Calculations on BeAl2O4 (010) [Pnma] on top of GaN (110) [F-43m] with r²SCAN+rVV10 yield a work of separation of 1.87 J/m², a shortest distance across of 1.81 Å and an interface dipole of -0.628 eV.
Calculations on MgO (100) [Fm-3m] on top of LuNiSb (110) [F-43m] with r²SCAN+rVV10 yield a work of separation of 0.943 J/m², a shortest distance across of 2.30 Å and an interface dipole of -1.58 eV.
With r²SCAN+rVV10 with HSE06 band edges, we obtain for a NdMg2 (111) [Fd-3m] contact on BAs (111)A [F-43m], fit 3 (remark: this method failed a lab check: a barrier's change between two metals on one substrate; 4f levels left out) an electron barrier of 1.06 eV and a hole barrier of 0.692 eV.
Calculations on P-3m1 AgScSe2(10-10) on P63/mmc GaSe(0001) with r²SCAN+rVV10 with HSE06 band edges yield a valence offset (film less substrate) of -0.354 eV and a conduction offset (film less substrate) of -0.797 eV.
Calculations on 3C-SiC [F-43m] with DFT (r2SCAN) yield a magnetic moment of 0.00 μB per atom.
Calculations on LaGa2 (0001) [P6/mmm] on top of BaF2 (111) [Fm-3m] with r²SCAN+rVV10 yield a shortest distance across of 2.48 Å and an interface dipole of 2.25 eV.
With DFT (r2SCAN), we obtain for Y4RuAs3 [Pm-3m] a volume of 24.4 Å³ per atom.
Calculations on a Tm (10-10) [P63/mmc] contact on CaS (100) [Fm-3m] with r²SCAN+rVV10 with HSE06 band edges (remark: this method failed a lab check: a barrier's change between two metals on one substrate; 4f levels left out) yield an electron barrier of 0.225 eV and a hole barrier of 3.17 eV.
With r²SCAN+rVV10, we obtain for TaO2 (100) [P42/mnm] on top of NdTe (100) [Fm-3m] a work of separation of 0.978 J/m², a shortest distance across of 2.23 Å and a contact potential of 1.32 eV.
With DFT (r2SCAN), we obtain for the zirconium titanium silicide ZrTiSi [Fmmm] a formation energy of -0.72 eV per atom.
Calculations on WC (10-10) [P-6m2] on top of PaAs (100) [Fm-3m] with r²SCAN+rVV10 yield a work of separation of 3.26 J/m², a shortest distance across of 2.54 Å and a contact potential of 2.14 eV.
Calculations on CrHf on amorphous HfSiO4 with r²SCAN with HSE06 band edges (remark: a learned potential made the glass; doubtful) yield a hole barrier of 4.85 eV.
With r²SCAN+rVV10 with HSE06 band edges, we obtain for GaAs (110) [F-43m] on ZnGa2O4 (110) [Fd-3m] a valence offset (film less substrate) of 3.33 eV and a conduction offset (film less substrate) of 0.218 eV.
Calculations on Ho3Pt2Al4 intermetallic [P-62m] with DFT-PBEsol yield a formation energy of -0.87 eV per atom.
With DFT-PBEsol, we obtain for Zr6Ge2B [P-62m] a shear modulus of 75 GPa and a Young's modulus of 189 GPa.
With r²SCAN+rVV10, we obtain for Fm-3m CaF2(111) on C2/c Bi2Ti4O11(20-1), fit 2 a work of separation of 0.434 J/m², a shortest distance across of 2.12 Å and an interface dipole of -0.270 eV.